DFT results

RPA@r²SCAN run on NiSbTe (P3m1) (remark: doubtful: it includes the strain energy of another functional's geometry) finished: heat of formation = -0.2 eV atom⁻¹
WC run on InLaTe (P4/nmm) (remark: doubtful: it includes the strain energy of another functional's geometry) finished: heat of formation = -1.0 eV atom⁻¹
PBEsol run on Sn2BaTe3 (P-3m1) finished: heat of formation = -0.7 eV atom⁻¹
PBEsol run on ZnAg2GeSe3S (Cm) finished: heat of formation = -0.3 eV atom⁻¹